With r²SCAN+rVV10, we obtain for WCl5 adsorbed on a full inhibitor layer of (dimethylamino)trimethylsilane (bound by SiMe3(NMe2) → SiC5H14N* + ½ H2; 2.0 per nm²), less one molecule per cell, on clean W(110) surface (1.48 nm² cell) a shortest chlorine–tungsten distance, from the molecule to the surface of 2.46 Å, a shortest W(molecule)–W(surface) distance of 2.65 Å, a precursor W height above the top non-hydrogen atom of the undisturbed layer of -2.7 Å and a net Bader charge of the adsorbed molecule of -2.00 e.